PBEsol0 run on monoclinic CaPb3Ge2O8 (#5) (remark: doubtful: the cell and its end members may not have kept one structure) finished: ΔE_mix vs. Fddd Ca2GeO4 and Fddd Pb2GeO4 = -7.005 meV/atom